Calculated properties

Within HSE06 ΔSCF on r²SCAN+rVV10 geometries, a C atom (bonded to 2 C and O) of intact adsorbed hexafluoroacetylacetone (enol) on amorphous HfO2 bearing 6.7 fluorine atoms per square nanometer (at a coverage of 0.84/nm²) (remark: its lab check passed, but had no case like this; one small patch, and a learned potential made the glass; the surface is metastable, as it has a lower form; a bond of the surface opens) is found to have a core-level C 1s binding energy (from the vacuum level of the adsorbate-free surface, calibrated to one measured line) of 292.93 eV. Within ωB97M-V/SMD//B3LYP-D4, the aqueous cleavage of the Si-H bond of Si(OH)-H on an edge of a ten-atom cage cut from silicon and capped with H, as on a (100) face (a cluster model of silicon) by NH2O⁻ (3 further explicit waters, etchant at 1 mol/L, associative path) (remark: this method missed its lab check; the change with temperature is unreliable) is found to have a Gibbs energy barrier at 80 °C (largest rise from the reactants or any minimum reached first) of 52.7 kJ/mol and a log10 of the Eyring rate per bond in s⁻¹ (80 °C, 1 mol/L of etchant) of 5.1. a single Ti atom adsorbed on the Cu(110) surface at a biaxial tensile strain of 3% was studied in RPBE (remark: the same calculation in r2SCAN+rVV10 missed its lab check on metal adatoms; the adatom is metastable, as it's lower once it enters or rearranges the surface), where its adsorption energy from the free atom (negative if bound) equals -3.678 eV. Within HSE06, Na on Al's site in InAl3As4 (P-43m) (an ordered alloy) (remark: not converged with the cell's size) is found to have an emission width at 300 K (electron capture at charge -1) of 0.31 eV. Within r²SCAN with a full core hole, an O atom (neighbours Ga at 1.87 Å (which has 4 O), Ga at 1.88 Å (4 O), Ga at 1.90 Å (4 O)) in indium gallium oxide (amorphous, 1 In per 5 Ga) (defect-free melt-quenched model 3, after rearrangement to a lower-energy configuration, 1 eV broadening, energies calibrated against the measured peak of ZnO) (remark: not checked against measurements; a learned potential made the glass) is found to have a peak cross-section of the O K-edge absorption (1st of 3 peaks) of 1.15 Mb, a peak cross-section of the O K-edge absorption (2nd of 3 peaks) of 1.14 Mb and a peak cross-section of the O K-edge absorption (3rd of 3 peaks) of 1.08 Mb. A silicon dopant on an yttrium site (Si_Y) in C-type yttrium oxide (yttrium site having 6 oxygen neighbours, mean distance 2.28 Å, excess of spin-up over spin-down worth 1 μB at charge 0 and 0 μB at charge -1, charge 0 relaxed to a metastable form) was studied in HISS (remark: it has rearranged away from the named sites; one charge is never the lowest (negative U); the host also self-traps holes; such values missed their lab check), where its emission width at 0 K (hole capture at charge -1) equals 0.64 eV. Mo on Zr's site in monoclinic ZrO2 (P21/c) (charge -1, spin 3/2, about C1 symmetry, nucleus: O with 2 Zr at 2.04 to 2.08 Å and 1 Mo at 2.06 Å, 2.06 Å from the atom with the most spin) was studied in r²SCAN on HSE06 geometries (remark: the sign means little, as η is near 1), where its quadrupole coupling eQVzz/h of ¹⁷O equals -1.35 MHz. gaseous RuCl(CO)4 (name: tetracarbonylchlororuthenium) was studied in binary-encounter-Bethe (BEB) theory on G0W0 levels//ωB97X-D3(BJ) (remark: not checked against measurements), where its peak total electron-impact ionization cross section equals 20.8 Å² and its electron energy at the peak of the ionization cross section equals 84 eV. The reaction Ga(CH3)3(g) → Ga(CH3)2* + CH3* (dissociative adsorption; Ga(CH3)2 goes to the N atom and CH3 to the Ga atom) at two bonded surface atoms (bare Ga and bare N) on clean (10-10)-oriented In0.25Ga0.75N surface (surface supercell of 1.39 nm²) was studied in transition-state theory on r²SCAN+rVV10 (remark: this method missed its lab check on barriers; a barrierless path may exist; one random arrangement of the alloy; the saddle may be that of another motion), where its log10 of the rate constant of crossing the barrier in s⁻¹ (from the adsorbed state, 700 °C) equals 12.4, its log10 of the rate constant of crossing the barrier in s⁻¹ (from the adsorbed state, 900 °C) equals 12.4 and its log10 of the rate constant of crossing the barrier in s⁻¹ (from the adsorbed state, 1100 °C) equals 12.5. interstitial H near the interface of Si3N4 on the polar faces of GaN (4.7 Å into the amorphous Si3N4 from interface 2, the N face, (000-1), of GaN against Si3N4, bonded to 1 N at charge +1, bonded to 1 Si at charge -1, Fermi level at the VBM of GaN, against H2 molecules) was studied in r2SCAN (remark: one site in one model; not checked against measurements), where its formation energy (charge +1) equals -2.43 eV and its formation energy (charge -1) equals 2.60 eV. the reaction SiH3CH3* → CH3* + SiH3* on Ni-terminated δ-Ni2Si(100) (axes b < a < c) precovered with 2.9 PF3 per nm² (A = 1.05 nm²) was studied in harmonic transition-state theory on r²SCAN+rVV10//rev-vdW-DF2 (remark: the same calculation in rev-vdW-DF2 missed its lab check on clean surfaces' barriers; the layer rearranges into a higher form than its reference, and a lower one may exist; the barrier may be too high, as the path starts above the reactants' lowest state), where its log10 of the backward rate constant in s⁻¹ (300 °C, per site at unit coverages) equals -0.3. The reaction O(surface) + 2 HBr(g) → 2 Br(surface) + H2O(g) on initially bare rutile-phase TiO2(110) with O replaced by Br (2 Br per O) at an areal density of 5.2 O nm⁻² (cell area 1.15 nm²) was studied in RPBE//r²SCAN+rVV10 (remark: not checked against measurements; a rebuilt layer, which a real surface needn't reach; sensitive to the slab's thickness), where its mean reaction energy (from zero up to this coverage) equals 0.14 eV and its mean reaction energy (from 3.5 per nm² up to this coverage) equals 0.15 eV.